formula & symmetry & case & functional & remark & result \\
\hline
zinc-blende Si0.5Ge0.5 & - & substitutional Hg on the Si site (Hg_Si), an ordered alloy, charge 0, spin 1, about C3v symmetry, nucleus: Si with 4 Ge at 2.37 to 2.40 Å, 4.78 Å from the atom with the most spin, mean of 3 alike & DD-PBE0 on HSE06 geometries & the ground state is unsure; the isotropic part lacks core polarization & isotropic HFCC of ²⁹Si -2.47 MHz; b(²⁹Si) (A∥ = a + 2b) -1.16 MHz \\
ordered Hf0.5Zr0.5O2 & Pc & C-Ta pair (C_O–Ta_Hf), polar orthorhombic phase, Hf and Zr in alternate (001) planes, charge 0, spin 1/2, on the O site with 2 Hf and 1 Zr at a mean 2.11 Å, about C1 symmetry, nucleus: Zr with 6 O at 2.04 to 2.30 Å and 1 C at 2.26 Å, 2.26 Å from the atom with the most spin & DD-PBE0 on HSE06 geometries & hardly checked against measurements for such a metal; this charge is never the stable one; the isotropic part is numerically unsure by about 3 MHz; the isotropic part lacks core polarization & a_iso(⁹¹Zr) 3.31 MHz \\
Mo3Al & Pm-3n & In on Mo's site & r2SCAN & - & partial charge on indium from Bader analysis -0.27 e; atomic magnetic moment of indium 0 μB; defect relaxation volume 6.8 Å^3; closest In-Mo contact 2.62 Å; closest In-Al contact 2.80 Å \\
BN & F-43m & Mn on B's site, net spin 2 μB at charge +2 and 1 μB at charge +1 & HISS & such values missed their lab check & vertical photoluminescence energy for electron capture at charge +2 5.86 eV; optical ionization energy (vertical) for electron detrapping from charge +1 6.61 eV; vertical excitation energy from the VBM to the defect level, initial charge state +2 0.79 eV \\
α-cristobalite SiO2(101) with OSiMe3 and OH coverages of 2.4 and 2.4 nm⁻² & - & C atom (in C5H5F3O2; bonded to O and 2 C, and to C of the surface) of reacted trifluoroacetylacetone (enol) (turned into C6H8F3O2 (with CH3 from the slab, on Si)), adsorbate coverage of 0.61 per nm² & HSE06 ΔSCF on r2SCAN+rVV10 geometries & its lab check passed, but had no case like this; one of several forms of this termination; other products may be lower & C 1s binding energy (referenced to the vacuum level of the adsorbate-free surface, calibrated to one measured line) 292.20 eV \\
monoclinic ZrO2 & P21/c & Ga on Zr's site, charge 0, spin 1/2, about C1 symmetry, nucleus: Zr with 7 O at 2.05 to 2.29 Å, 2.29 Å from the atom with the most spin & PBEsol on HSE06 geometries & a lower, rearranged state exists; the isotropic part lacks core polarization & ⁹¹Zr dipolar hyperfine term T (A∥ = a_iso + 2T) 0.41 MHz \\
gaseous BH(CO) & - & name: carbonylhydridoboron & G0W0@ωB97X-D3(BJ)//ωB97X-D3(BJ) & not checked against measurements & electron binding energy of occupied level 1, numbered downward from the highest with degenerate levels taken together 9.5 eV; electron binding energy of occupied level 2, numbered downward from the highest with degenerate levels taken together 14.9 eV; electron binding energy of occupied level 3, numbered downward from the highest with degenerate levels taken together 15.6 eV; electron binding energy of occupied level 4, numbered downward from the highest with degenerate levels taken together 16.0 eV; electron binding energy of occupied level 5, numbered downward from the highest with degenerate levels taken together 16.1 eV; electron binding energy of occupied level 6, numbered downward from the highest with degenerate levels taken together 17.1 eV \\
oxygen vacancy with incorporated nitrogen near the interface between amorphous Al2O3 and the amorphous In3GaZn2O8 beneath it & - & 2.6 Å deep in a-In3GaZn2O8, measured from interface 1 & r2SCAN & one site in one model; the glass itself may hold the carrier; the defect moves or rebonds away from this site; includes a wider rearrangement of the stack; the same calculation in HSE06 missed its lab check & +4/-1 trap level above the valence band edge of amorphous In3GaZn2O8 0.84 eV \\
bare rutile GeO2(110) & - & ordered monolayer of the phosphonic acid C6H7O3P (R-PO(OH)2 → RPO3H* + H*, R = phenyl, H* on a surface anion), 3.74 molecules per nm², 2 per cell & optB88-vdW on rev-vdW-DF2 geometries & not checked against measurements; sensitive to the slab's thickness; a proton has passed between the heads, so the equation gives their average form & per-molecule reaction energy ΔE_r (from the uncoated surface and gaseous reactant, ΔE_r < 0 favorable) -3.09 eV \\
gas-phase ligand exchange WH2Cp2 + Al(N(CH3)2)3 → WH(N(CH3)2)Cp2 + AlH(N(CH3)2)2 & - & - & ωB97M-V//ωB97X-D3(BJ) & - & Eckart tunneling coefficient of the highest-lying transition state at 100 °C 1.1; Eckart tunneling coefficient of the highest-lying transition state at 200 °C 1; Eckart tunneling coefficient of the highest-lying transition state at 300 °C 1; Eckart tunneling coefficient of the highest-lying transition state at 400 °C 1 \\
single magnesium adatom at the B-type step edge, with its triangular microfacet, on zinc (0001) & - & - & transition-state theory on PBEsol with r2SCAN+rVV10's prefactor & the same calculation in r2SCAN+rVV10 missed its lab check on barriers; only a scale, as the barrier is under 3 kT & step-edge diffusion hop rate per path along the lower side of the step at 400 °C 1.8e+11 s⁻¹ \\
an O vacancy in amorphous In-Ga-Zn oxide (In:Ga:Zn = 1:2:1) & - & 171-atom sample no. 8 & HISS + transition-state theory with r2SCAN prefactors & a learned potential made the glass; not checked against measurements; corrected for the glass's own relaxation & log10(D [cm²/s]) (q = +2, T = 100 °C) -21.8; log10(D [cm²/s]) (q = +2, T = 200 °C) -17.5; log10(D [cm²/s]) (q = +2, T = 300 °C) -14.7; log10(D [cm²/s]) (q = +2, T = 400 °C) -12.8 \\
the second transition state in the aqueous cleavage of the Si-P bond of Si(OH)3-PH2 (a cluster model of phosphorus-doped silicon) by F⁻ & - & 3 further explicit waters, etchant at 1 mol/L, associative path; at this point: Si-P breaks & B3LYP-D4/C-PCM & - & Si–P_LG distance (LG: leaving group) 2.921 Å; imaginary frequency magnitude 127 1/cm \\
hexagonal lanthana & - & Al-Sr pair (Al_La–Sr_La), charge 0, spin 1/2, about C1 symmetry, nucleus: La with 7 O at 2.35 to 2.76 Å, 2.75 Å from the atom with the most spin & PBEsol on HSE06 geometries & a lower, rearranged state exists & net spin within the atom's Voronoi cell -0.006 electrons \\
B-doped InSb (F-43m, 4.5×10²⁰ cm⁻³, 3.12% of In sites substituted) & - & periodic dopant array, charge state q = 0, cell fixed to the undoped r2SCAN+rVV10 lattice, no SOC & r2SCAN & not checked against measurements; the doped cell is a semimetal & CB velocity ratio (doped/undoped, corrected for zone folding, at the E_F expected for 1 e⁻ per dopant) 0.98; Bloch spectral weight of the unfolded CB where E_F would lie if each dopant donated one electron 86 %; contribution of boron orbitals to the conduction band at the hypothetical Fermi surface for one electron per dopant 3.5 %; CB weight on replaced host atom (undoped, at E_F for n = N_dopant) 1.7 % \\
the reaction Al(C2H5)3* → Al(C2H5)2* + C2H5* on Al-terminated Al3Ta(110) precovered with 2.9 N(CH3)2 per nm² & - & 1.4 nm² cell & harmonic transition-state theory on r2SCAN+rVV10//rev-vdW-DF2 & the same calculation in rev-vdW-DF2 missed its lab check on clean surfaces' barriers; the layer rearranges into a higher form than its reference, and a lower one may exist; any barrier to entering the layer is left out; may be too fast, as any rise to the separated fragments isn't counted & log10 of the reactive sticking coefficient at 300 °C, neglecting site blocking by the layer -2.0 \\
shorted metal-ferroelectric-metal structure of Pca2_1 HfO2(001) with Ti-terminated TiB2(0001) as top and bottom electrodes & - & thickness 8 cation planes, AlB2-structured TiB2 strained in plane to the ferroelectric, atomically sharp interfaces, monodomain, polarization with respect to the cubic fluorite phase & LDA on r2SCAN+rVV10 geometries & the same calculation in r2SCAN+rVV10 missed its lab check; includes any change in the interface's bonding & electron barrier change ΔΦ_n upon polarization switching (away from the electrode minus toward it) 0.29 eV \\
anatase titania & I4_1/amd & substitutional Fe on the Ti site (Fe_Ti), total spin moment of 5 μB in the -1 charge state and 4 μB in the -2 charge state & HSE06 & such values missed their lab check & Franck–Condon shift d_FC in charge state -1, from the geometry of charge state -2 0.73 eV; electron–phonon coupling strength (Huang–Rhys factor) in charge state -1, from the geometry of charge state -2 9.7; effective phonon energy at charge -1, -1/-2 configuration coordinate 67 meV; effective phonon energy at charge -2, -1/-2 configuration coordinate 61 meV \\
diamond cubic Si & Fd-3m & Al on Si's site next to interstitial Fe, net spin 4 μB at charge +1 and 3 μB at charge 0 & DD-r2SCAN & such values missed their lab check & spectral width of the emission at T = 0 K (e⁻ capture, initial q = +1) 0.10 eV \\
the gas-phase ligand exchange Ir(hfac)(CO)2 + Si2H6 → IrH(CO)2 + CF3C(O)CHC(CF3)OSiH2SiH3 & - & hfac: hexafluoroacetylacetonate & r2SCAN-D4//ωB97X-D3(BJ) & not checked against measurements & 298 K reaction enthalpy 159.0 kJ/mol \\
atomic Cl adsorbed on Si-terminated CoSi2(111) precovered with 3.4 (EtCp) per nm² & - & in-plane cell area 1.49 nm² & RPBE//rev-vdW-DF2 & the same calculation in rev-vdW-DF2 missed its lab check on clean surfaces; the layer rearranges into a lower form than its reference; the clean surface's cell may differ in width & coverage-induced change in adsorption energy from the clean surface (positive if weaker) 0.70 eV \\
Ge (germanium) & Fd-3m & interstitial Pd at the full screw dislocation core, Burgers vector 1/2⟨110⟩, line along ⟨110⟩, core structure: glide set, reconstructed with a double period, one defect per 16.1 Å of line & HSE06 on r2SCAN geometries & the same calculation in r2SCAN missed its lab check in Si; an electronic state is unsure & defect–dislocation interaction energy, attraction counted as positive, Fermi energy 0.17 eV above the valence band edge 1.15 eV; defect–dislocation interaction energy, attraction counted as positive, Fermi energy 0.42 eV above the valence band edge 1.15 eV \\
interfacial diffusion of Si at the Cu(111)/β-Si3N4(0001) coincidence interface & - & lattices matched 9:1 by surface cells, in-plane rotation 0°, Si3N4 lattice strained to fit by -0.3% and -0.3% & RPBE & the same calculation in r2SCAN missed its lab check; an idealized interface & E_a along [-101], with any defect formation energy included 1.67 eV; E_a along [1-21], with any defect formation energy included 1.67 eV \\
NbC (niobium monocarbide) & Fm-3m & cadmium impurity atoms dissolved, chemical-potential range limited by precipitation of the pure elements or by vacancies forming spontaneously, without other compounds as competing phases & optB86b-vdW on r2SCAN geometries & the same calculation in r2SCAN missed its lab check; this route is in doubt & Q (V_Nb mechanism, equilibrium, Nb-rich, from the most stable site) 7.08 eV; equilibrium activation energy for diffusion by the C vacancy mechanism, relative to its most stable site (Nb-rich limit) 4.50 eV; equilibrium activation energy for diffusion by the Nb vacancy mechanism, relative to its most stable site (C-rich limit) 6.96 eV; Q (V_C mechanism, equilibrium, C-rich, from the most stable site) 4.88 eV \\
reaction SiH3CH3* → CH3* + SiH3* on Ni-terminated δ-Ni2Si(100) (axes b < a < c) precovered with 2.9 PF3 per nm² & - & in-plane cell area 1.05 nm² & rev-vdW-DF2 & this method missed its lab check on clean surfaces' barriers; the layer rearranges into a higher form than its reference, and a lower one may exist; the barrier may be too high, as the path starts above the reactants' lowest state & reverse activation barrier from the separately adsorbed products 1.30 eV \\
amorphous oxide of In and Zn in the atomic ratio 1:5 & - & Zn atom (bonded to 4 O at 1.94 to 2.03 Å) (the 2nd highest in coupling of 3 such), no defects, quench #6 & r2SCAN & such values missed their lab check; a learned potential made the glass & C_Q (e²qQ/h) of ⁶⁷Zn 13.9 MHz; asymmetry parameter of the nuclear quadrupole interaction 0.45 \\
hydroxylated α-Al2O3(0001) (15.3 bridging OH nm⁻²) & - & reaction O-AlMe(OiPr)* + O → O-AlMe(OCMe2)* + OH (hydrogen abstraction by a radical; following O-H* + AlMe2(OiPr) → O-AlMe(OiPr)* + CH4; the grafted Al is bonded to one O and one OH of the surface), in-plane supercell area of 1.37 nm² & HSE06-D3(BJ)//r2SCAN+rVV10 & - & theoretical energy gap of the unreacted thin slab including surface states 5.50 eV; ε_HOMO of the starting slab relative to the vacuum level -6.43 eV; energy of the slab's lowest unoccupied state relative to the vacuum level before reaction -0.92 eV \\
Re_Ru substitutional defect in amorphous Ru50Ti50 & - & unweighted average over sites & RPBE on r2SCAN geometries & the same calculation in r2SCAN missed its lab check; a learned potential made the glass; sites were chosen for an easy hop of the host's atom & vacancy-hop activation energy relative to Ru self-diffusion (migration barrier difference minus binding energy) 0.07 eV \\
zinc-blende GaAs & F-43m & As on Ga's site next to a vacancy of Ga, net spin 0 μB at charge -1 and 1 μB at charge -2 & r2SCAN & such barriers missed their lab check, and real ones can be far lower & electron capture barrier E_b (classical, CCD, initial charge state q = -1) 0.03 eV; Marcus activation energy for electron capture by the defect in charge state -1 0.03 eV; Marcus barrier height for hole trapping at the defect with charge -2 1.15 eV \\
clean (100)-oriented TiN surface & - & C atom (bonded to 3 H, and to Ti of the surface) of intact adsorbed CH3, adsorbate coverage of 0.86 per nm² & PBEsol ΔSCF on r2SCAN+rVV10 geometries & not checked against measurements; the hole is probably overscreened in this small cell & E_B(C 1s) + Φ(adsorbate-free surface) − E_B(C 1s of C bonded to 4 H in gas-phase CH4) -4.80 eV \\
RhSi (rhodium silicide) & Pnma & substitutional Re on the Rh site (Re_Rh), chemical-potential range limited by precipitation of the pure elements or by vacancies forming spontaneously, without other compounds as competing phases & optB86b-vdW on r2SCAN geometries & not checked against measurements & dissolution energy of Re from bulk Re (Rh-rich) 1.59 eV; dissolution energy of Re from bulk Re (Si-rich) 0.02 eV \\
single niobium adatom at the B-type step edge, with its triangular microfacet, on copper (111) & - & - & r2SCAN+rVV10 & this method missed its lab check on metal adatoms; the adatom is metastable, as it's lower once it enters or rearranges the surface; functionals disagree on its spin & E_ads(step foot) relative to the gas-phase atom (negative = exothermic) -4.515 eV \\